Computed values

Formula; Symmetry; System; Method; Remark; Result
CuAu-I ordered InGaAs2; P-4m2, No. 115; Nb_Ga defect, total magnetic moment 1 μB for q = +1 and 2 μB for q = 0; DD-r²SCAN; -; "transition level above valence band (+1/0) 0.39 eV; transition level below conduction band (+1/0) 0.26 eV"
surface reaction SiHOC(CH3)(CHC(CH3)(O))(ads) → acac(ads) + SiH(ads) on CoSi2(111) with Si termination; -; acac: acetylacetonate; harmonic transition-state theory on rev-vdW-DF2; "this method missed its lab check on barriers; the barrier may be too low, as DFT didn't follow the whole path"; "log10 of the forward rate constant in s⁻¹ (200 °C) 1.2; log10 of the forward rate constant in s⁻¹ (300 °C) 3.3; log10 of the forward rate constant in s⁻¹ (400 °C) 4.8; log10 of the backward rate constant in s⁻¹ (300 °C, per site at unit coverages) 4.9"
vapor-phase ligand-transfer reaction Ir(acac)(CO)2 + BH3 → IrH(CO)2 + BH2OC(CH3)(CHC(CH3)(O)); -; acac: acetylacetonate; ωB97X-D3(BJ); -; "transition-state entropy at 298 K and 1 bar (relative to the separated reactants, singlet path, step 1 of 2) -145.0 J/(mol K); zero-point contribution to the transition-state enthalpy (relative to the separated reactants, singlet path, step 1 of 2) 11.3 kJ/mol"
reaction cyclo[CH2CH2CH2CH2CH2]* → cyclo[CH2CH2CH2CH2CH]* + H* on Al-terminated γ-TiAl(110); -; -; RPBE//rev-vdW-DF2; not checked against measurements; reaction energy (each species adsorbed separately) 0.51 eV